HSE06 on r²SCAN+rVV10 geometries gives a free-standing (100) slab of monoclinic (P21/c) ZrO2 with 6 cation layers (with 1 × (O replaced by NH) on each face per 28 Å² cell) (remark: not checked against measurements; sensitive to the arrangement of H; the k-mesh can miss a band edge) an EA (bulk band edge, mean of both faces) of 1.79 eV.